Simulation summary

Within CCSD(T)//ωB97X-D3(BJ), dissociative electron attachment to gas-phase CrOCl yielding CrCl⁻ + O (remark: not checked against measurements; some of this molecule's thresholds have a large triples correction; a ground state's spin is unsure) is found to have a reaction threshold energy from thermochemistry at 0 K of 4.08 eV.

Within PBE0-D3(BJ)//ωB97X-D3(BJ), the gas-phase ion-pair formation e⁻ + Mo(CO)5(PF3) → Mo(CO)4(PF3)⁻ + CO⁺ + e⁻ (remark: not checked against measurements) is found to have a reaction threshold energy from thermochemistry at 0 K of 13.60 eV.